Calculated properties

## zinc-blende ZnS in F-43m
DFT (LDA) results
energy relative to the P63mc (form 1) structure: -1.80 meV/atom

## SiC in No. 187
DFT (LDA) results
remark: doubtful: it includes the strain energy of another functional's geometry
energy relative to the P63mc (form 1) structure: 1283 meV/atom